Calculated properties

An O atom (bonded to 1 In, 1 Ga and 1 Zn; 3.09 Å from the defect) at interstitial H (charge +1; as a hydroxyl; nearest metals In at 2.4 Å, In at 2.7 Å, Zn at 2.8 Å, Ga at 2.8 Å and In at 2.9 Å) in amorphous-phase InGaZnO₄ was studied in HSE06 on r2SCAN geometries (remark: such values missed their lab check; a learned potential made the glass), where its C_Q (e²qQ/h) of ¹⁷O equals 5.25 MHz.